Computed values

formula  symmetry  theory  formation energy from the elements [eV/atom]
orthorhombic Ni3Cs4F10  Cmce, orthorhombic  r2SCAN+U  -2.67